Simulation summary

r2SCAN+rVV10 shifted to the HSE06 gap predicts that GePb$_4$S$_4$Te (#160) has a RI at 589 nm (polarization ⊥ c) of 5.46 and a refractive index along the c axis at 589 nm of 5.16.

r2SCAN shifted to the HSE06 gap gives N$_4$Na$_2$PTa (#82) a RI at 589 nm (polarization ⊥ c) of 2.17 and a refractive index along the c axis at 589 nm of 2.19.

r2SCAN+rVV10 shifted to the HSE06 gap gives Cs$_2$NpRh$_2$S$_6$ (#12) a n(589 nm, E ⊥ ab) of 2.59, a n (E ∥ b, λ = 589 nm) of 3.17 and a refractive index for 589 nm light polarised parallel to the a-axis of 3.18.

r2SCAN shifted to the HSE06 gap predicts that Ag$_4$BeF$_6$ (#9) has a n (E ∥ b, λ = 589 nm) of 1.81, a refractive index at 589 nm nearly normal to the ab plane of 1.85 and a 589 nm refractive index along an indicatrix axis inclined at 5° to a of 1.89.

r2SCAN+U shifted to the HSE06 gap gives CrTaO$_4$ (chromium(III) tantalate) (#65) a refractive index for 589 nm light polarised parallel to the a-axis of 2.38, a n (E ∥ b, λ = 589 nm) of 2.12 and a refractive index along the c axis at 589 nm of 2.35.

r2SCAN+rVV10 shifted to the HSE06 gap gives Er$_2$PoS$_2$ (#71) a refractive index for 589 nm light polarised parallel to the a-axis of 3.23, a n (E ∥ b, λ = 589 nm) of 2.59 and a refractive index along the c axis at 589 nm of 2.99.

r2SCAN shifted to the HSE06 gap predicts that KNaGdNbO5 (P4/nmm) has a RI at 589 nm (polarization ⊥ c) of 1.91 and a refractive index along the c axis at 589 nm of 1.90.

r2SCAN shifted to the HSE06 gap gives K$_2$S$_2$O$_6$ (potassium dithionate) (#150) a RI at 589 nm (polarization ⊥ c) of 1.56 and a refractive index along the c axis at 589 nm of 1.57. In experiments on it, the refractive index is 1.455 (at 589 nm, in the basal plane, trigonal) and the refractive index is 1.568 (single crystal, at 313 nm, along c, 298 K).